At the r²SCAN on r²SCAN+rVV10 geometries level, an unsupported (011) nanosheet comprising 8 cationic layers of orthorhombic Pca21-HfO$_{2}$ (polar axis c, 1×2 cell, with 3 × (OH⁻ added on the positive face and H⁺ added on the negative face) per 74 Å² cell) (remark: not checked against measurements) shows a ΔE$_{bulk}$ of the parent phase relative to the m-phase (P21/c) of 61.7 meV per cation.